Computed values

r²SCAN on HSE06 geometries predicts that Cr replacing B in c-BN (charge 0, spin 3/2, about C2v symmetry, nucleus: B with 4 N at 1.53 to 1.58 Å, 2.6 Å from the atom with the most spin, mean of 2 alike) (remark: in a test radical the isotropic part was over 25% off the all-electron value) has an a_iso(¹¹B) of 6.13 MHz and a dipolar hyperfine coupling T of ¹¹B (A∥ = a_iso + 2T) of 1.30 MHz.